| Formula | Symmetry | Case | Theory | Remark | Mean electron effective mass [electron masses] |
|---|---|---|---|---|---|
| Al4P3As | R3m | - | r²SCAN | - | 0.32 |
| tetragonal cadmium metaborate (CdB₂O₄) | I4/m, no. 87 | uniaxially strained by -3.6% along [001], zero transverse strain | rev-vdW-DF2 | - | 0.63 |
| triclinic C₉H₅N | P1̄, no. 2 | pressure: 1.5 GPa | HSE06+D3(BJ) | doubtful | 2.19 |
| trigonal BaO₉Sr₂Ti₃ | P3̄m1, no. 164 | - | GGA-PBEsol | - | 0.55 |
| trigonal AlBiHRb | P3m1, no. 156 | - | SG4 | - | 0.05 |
| rhombohedral Al₄As₄SZn | R3m, no. 160 | (0001) biaxial strain, ε = -2.4% | MS2 | - | 0.34 |
| rhombohedral COTe | R3m, no. 160 | uniaxially strained by +2% along [112̄0], zero transverse strain | TASK | doubtful | 1.77 |
| orthorhombic silver aluminum sulfide (AgAlS₂) | Pna2₁, no. 33 | uniaxially strained by +3% along [001], zero transverse strain | HSE12s | - | 0.24 |